Simulation summary

r²SCAN+U run on RbNiPdF6 [C2] finished: μ0M = 0.23 T
HSE06 run on rhombohedral K2TlBiF6 [R3] finished: calculated lowest direct bandgap = 5.60 eV, calculated band gap with SOC = 4.68 eV, calculated smallest same-k valence-to-conduction gap with SOC = 4.90 eV